Simulation summary

Formula	Space group	Case	Theory	Remark	Energy relative to the Pa-3 structure [meV/atom]
HAlO2	Pnnm	-	PET-MAD-S 1.6 (machine-learned potential)	-	-135.0
rutile HfO2	-	started as rutile	r²SCAN	-	-114.7
PtBi2	P-3m1, trigonal	started as C2/m	SevenNet-l3i5 (machine-learned potential)	-	31.98
CuS2	P63/mmc, hexagonal	-	LDA	doubtful: it includes the strain energy of another functional's geometry	291.4